Q: What does DFT-PBE give for monoclinic ordered TiTa₀.₅Nb₀.₅N₂ (space group No. 10) (+2.4% shear strain between [001] and [010])?
A: The mean distance to the nearest neighbour is 2.136 Å, the shortest distance from Ti to its first shell of neighbours is 2.111 Å and the longest distance from Ti to its first shell of neighbours is 2.162 Å.